Compound & Symmetry & Case & lab value & Functional & Calculated width of the largest electronic gap close to E$_F$ [eV] & Calculated occupied-unoccupied gap [eV] \\
\hline
15R-CSi & R3m, no. 160 & - & band gap 3.0 eV (15R, indirect) & GFN1-xTB (tight binding) & 2.299 & 2.299 \\
IrNiO$_6$Sr$_3$ & R$\bar{3}$c, no. 167 & In replacing Ni, 1 in 4 & - & r2SCAN & 1.133 & 0.000 \\
CaPS3 & - & sheet & - & HSE06 & 3.981 & 3.981 \\
AuLa$_3$S$_6$ & P$\bar{1}$, no. 2 & - & - & HSE06 & 1.685 & 1.685 \\
ordered GaP$_{0.375}$As$_{0.625}$ & P2, no. 3 & - & - & r2SCAN & 1.453 & 1.453 \\
BaCs$_2$Sn$_2$Te$_4$ & C2/m, no. 12 & neutral Ba interstitial, 27-atom cell & - & LDA & 0.678 & 0.678 \\
Ga2AlAs3 & Cc & - & - & rSCAN & 1.385 & 1.385 \\
AlPSi & P3m1, no. 156 & Hg replacing Al (next to 3 P and 1 Si), 1 in 18 & - & mTASK & 1.766 & 0.000 \\